Simulation summary

Crystal	Symmetry	Case	Functional	Root-mean-square displacement of Ba along one axis at 298 K by PBEsol [Å]
BaAc₂PtO₅	P4/mbm	element: Ba	PBEsol, harmonic	0.137